Calculated properties

According to r2SCAN+rVV10, TaCoCu (Imma, no. 74) has a calculated bandgap energy of 0.0 eV.
According to revPBE, LiNbSe3 (R-3c) (at 16 GPa) has a calculated bandgap energy of 0.0 eV.
At the DFT-PBE level, Pt2GeSi (P21/m, no. 11) shows a ρ of 12.60 g cm⁻³, a nearest-neighbor distance averaged over all atoms of 2.463 Å, a cell parameter a of 5.737 Å, a unit-cell edge length b of 3.683 Å, a cell parameter along the c axis of 6.121 Å and a conventional unit-cell parameter β of 90.29 °.
According to DFT (r2SCAN), a sheet of BiTeI has a calculated minimum vertical band gap of 2.177 eV.
At the PET-OMat-S (machine-learned potential) level, Pb2SeTe (R-3m, no. 166) (+1% biaxial strain in the (0001) plane) (remark: without LO-TO splitting) shows a highest-frequency Γ mode without LO–TO splitting of 116 cm^-1.
According to DFT-PBE, 2H-SiC (P63mc, no. 186) (started as wurtzite) has a calculated bandgap energy of 2.3 eV. When it is measured, the band gap is 3.2 eV (2H).
According to WC, Cd2TeS (P4/mmm) has an electronic density of states near the Fermi level (within about 0.2 eV) of 0.252 states/eV per atom and a mean magnitude of the group velocity on the Fermi surface of 5.108 10⁵ m/s.
At the HSE06@PBE level, LiBeAs (P4/nmm, no. 129) shows a calculated minimum vertical band gap of 1.952 eV.
According to optB88-vdW, W2MoO9 (Cmmm, no. 65) (at 5 GPa) has a calculated bandgap energy of 0.3 eV.
According to DFT-PBE, vacancy-ordered double perovskite Cs2SnCl6 (Fm-3m) (-1% biaxial strain in the (110) plane) has an elastic strain energy of 0.349 meV per atom and an average in-plane normal stress (+ tensile, − compressive) of -0.163 GPa.
According to PBE+U, Eu2Rh3Pb5 (Cmc21, no. 36) has an E_form of -0.3 eV per atom.
According to DFT-PBE, Hf3Nb3C5 (Cm, no. 8) has a volume of 13 Å3/atom.
According to r2SCAN+D3(BJ), Au8O3S (P-42m, no. 111) has a calculated bandgap energy of 0.8 eV.
According to DFT-PBEsol, InCrV2O8 (C2/m, no. 12) (-3% biaxial strain in the (001) plane, other dimensions held) has a net magnetization of 0.2 μ_B/atom.
According to PET-OMat-S (machine-learned potential), Ge3Si3N8 (R-3m, no. 166) has a volume of 9 Å3/atom.
According to DFT (LDA), Ti3Zr2N5 (R-3m, no. 166) has a ρ of 6.518 g cm⁻³, a nearest-neighbor distance averaged over all atoms of 2.140 Å, a cell parameter a of 3.058 Å, a cell parameter along the c axis of 37.38 Å and a mean distance d_avg of the 6 nearest atoms from the Ti site of 2.118 Å.
According to GFN1-xTB (tight binding), SiSn (Pmma, no. 51) has a volume of 27 Å3/atom.
At the vdW-DF2 level, CoNiAs2 (P-3m1) shows a lowest zone-centre optic mode frequency (negative when imaginary) of 82.81 cm^-1.
At the DFT-PBEsol level, ZrTi3Si2Ge2 (Pmmm, no. 47) shows a volume of 16 Å3/atom.
At the hybrid DFT (HSE06) level, a sheet of MgAl2H8 shows a calculated bandgap energy of 6.0 eV.
According to revPBE, Ca2AlTaO6 (I4/m) (-3% uniaxial strain along [100]) has a calculated bandgap energy of 4.0 eV.
At the HSE06@PBE level, a sheet of Bi2Te3 shows a calculated minimum vertical band gap of 1.782 eV.
At the DFT-PBE level, InVC2 (P3m1, no. 156) (+1% uniaxial strain along [0001]) shows an elastic strain energy of 0.737 meV per atom and a σ_uniaxial (tensile > 0) of 1.551 GPa.
At the PET-OMat-S (machine-learned potential) level, SmLaSb2Te2 (P4mm, no. 99) (+1.5% biaxial strain in the (100) plane) shows an elastic strain energy of 3.787 meV per atom and an average in-plane normal stress (+ tensile, − compressive) of 1.317 GPa.